Q: What does HSE give for HfCoGe2Si2 in R3m, #160?
A: The formation energy is -0.24 eV per atom.

Q: What does optB88-vdW give for 3R-WS2 (-0.8% axial strain in the [1-100] direction)?
A: The calculated band gap E_g is 1.06 eV.
In experiments on unstrained WS2 (3R, R3m), the optical gap is 2.07 eV.

Q: What does r²SCAN give for Sc2InAlN4 in P2/m, #10?
A: The average electron effective mass is 0.53 m_e.

Q: What does HSE give for InB2NSb2 in Cm, #8?
A: The cell volume per atom is 18.3 Å³ per atom.

Task: estimate the r²SCAN result for Ta2NiAl3 in R-3m, #166.
Answer: cell volume per atom 14.6 Å³ per atom

Task: estimate the r²SCAN result for Ba3P2Se8 in R-3m, #166.
Answer: cell volume per atom 29.5 Å³ per atom

Q: What does r²SCAN give for CsRbCdZn2O4 in Cm, #8?
A: The unit-cell edge length a is 14.01 Å, the lattice parameter b is 3.440 Å, the c-axis length is 6.552 Å, the mass density is 5.773 g/cc, the mean nearest-neighbor separation is 2.227 Å and the conventional unit-cell parameter β is 106.7 °.

Task: estimate the HSE result for ordered TaSi0.5Ge0.5 in P2/m, #10.
Answer: calculated band gap E_g 0.00 eV

Q: What does LDA give for Mo2SSe2Te in Pm, #6 (remark: doubtful)?
A: The average electron effective mass is 0.60 m_e.

Task: estimate the PET-MAD-S 1.6 (machine-learned potential) result for YRhC2 in Amm2, #38 (-2% axial strain in the [010] direction).
Answer: cell volume per atom 13.2 Å³ per atom

Task: estimate the r²SCAN result for SmOsGe3 in I4mm, #107.
Answer: formation energy -0.46 eV per atom

Q: What does PET-OMat-S (machine-learned potential) give for Nb2IrAl3 in P63/mmc, #194?
A: The formation energy is -0.61 eV per atom.

Task: estimate the evGW0@PBEsol result for Na2YBiO4 in P2/m, #10.
Answer: calculated band gap E_g 3.43 eV

Task: estimate the SCAN+rVV10 result for Cd3HgMn2Te6 in P3m1, #156 (remark: not the ground state).
Answer: maximum spin magnetic moment on a single atom 4.428 μ_B

Task: estimate the SCAN result for MgSc2CSn in P4/mmm, #123 (remark: doubtful: it includes the strain energy of another functional's geometry).
Answer: formation energy -0.71 eV per atom

Task: estimate the SevenNet-0 (machine-learned potential) result for TaTi3Si2Ge2 in Pm.
Answer: Voigt–Reuss–Hill shear modulus 46.91 GPa, Hill-averaged Young's modulus 124.8 GPa, VRH Poisson's ratio 0.330, polycrystalline P-wave velocity 5.127 km s⁻¹, S-wave velocity of the polycrystalline material 2.585 km s⁻¹ and θ_D^el 345.7 K

Task: estimate the PET-OMAD-S (machine-learned potential) result for MgTe in F-43m (-1% uniaxial strain along [110]).
Answer: direction-averaged lattice contribution to the thermal conductivity at 300 K 9.535 W/m·K and mean phonon thermal conductivity κ_ph at 300 K, excluding phonon-isotope scattering 9.836 W/m·K

Task: estimate the GGA-PBEsol result for ScIn2AlN4 in R3m.
Answer: formation energy -0.71 eV per atom

Q: What does GFN1-xTB (tight binding) give for NbSe2 in P63/mmc, #194 (remark: without LO-TO splitting)?
A: The highest phonon wavenumber at q = 0 (without LO–TO splitting) is 273 cm-1.

Q: What does r2SCAN-L give for Ti3Cu in Fm-3m, #225 (remark: doubtful: the cells may be in different spin or electronic states, so their differences needn't come from the stated change)?
A: The total magnetic moment per atom is 0.73 μB per atom.

Q: What does SevenNet-0 (machine-learned potential) give for Ta5Mo in P-3m1, #164?
A: The frequency of the lowest Γ-point optical mode (negative values denote imaginary frequencies) is 69.09 cm-1.

Q: What does vdW-DF3-opt2 give for BaSrCu3O5 in Amm2, #38?
A: The electronic DOS in a window of about ±0.2 eV centered on the Fermi energy is 0.333 states/eV per atom.

Q: What does rSCAN give for ZrTiPd in P4/nmm, #129?
A: The electronic DOS in a window of about ±0.2 eV centered on the Fermi energy is 0.809 states/eV per atom.

Q: What does HSE give for SnCd4Se2Te3 in R3m, #160?
A: The calculated band gap E_g is 0.00 eV.